First-principles data

Ti<sub>5</sub>Mo<sub>3</sub> (110) [P4/mmm], 11.2 Å thick layer
functional: DFT-LDA
remark: doubtful: it includes the strain energy of another functional's geometry
surface energy: 2.37 J/m^2

La<sub>3</sub>Pt<sub>2</sub>Si<sub>4</sub> (001) [C2/m], 8.3 Å thick layer
functional: DFT (PBEsol)
surface energy: 1.23 J/m^2

MnCo3 [R-3m], (0001) surface, 3.9 Å film
functional: DFT (PBEsol)
remark: doubtful: the cells may be in different spin or electronic states, so their differences needn't come from the stated change
surface energy: 2.76 J/m^2

MgGa<sub>2</sub>GeO<sub>6</sub> (100) [C2/c], 8.3 Å thick layer
functional: DFT (r2SCAN)
surface energy: 0.31 J/m^2

SrPtGa [P-6m2], (11-20) surface, 4.3 Å film
functional: DFT (r2SCAN)
surface energy: 0.82 J/m^2

IrRhZnGa [F-43m], (110) surface, 8.5 Å film
functional: DFT (r2SCAN)
surface energy: 1.96 J/m^2

CaPtSiGe<sub>2</sub> (100) [I4mm], 17.4 Å thick layer
functional: r²SCAN+SOC
remark: doubtful: it includes the strain energy of another functional's geometry
surface energy: 0.82 J/m^2

NbRhCoGa (110) [F-43m], 8.6 Å thick layer
functional: DFT (PBEsol)
surface energy: 1.91 J/m^2

WCo3Al2 [P4/mmm], (101) surface, 5.3 Å film
functional: PET-OMat-S (machine-learned potential)
surface energy: 2.69 J/m^2

Li<sub>3</sub>CuCl<sub>4</sub> (11-20) [R3m], 5.7 Å thick layer
functional: HISS
remark: doubtful: it includes the strain energy of another functional's geometry
surface energy: 0.21 J/m^2

Ti<sub>5</sub>Si (10-10) [R32], 4.3 Å thick layer
functional: BEEF-vdW
remark: doubtful: it includes the strain energy of another functional's geometry
surface energy: 1.91 J/m^2

CaAu<sub>2</sub>Zn<sub>5</sub> (100) [Immm], 9.5 Å thick layer
functional: HISS
remark: doubtful: it includes the strain energy of another functional's geometry
surface energy: 0.91 J/m^2